Computed values

NbTe₂ in P6₃/mmc by HISS -> mean density of states in a window of roughly ±0.4 eV centred on E_F 0.539 states/eV per atom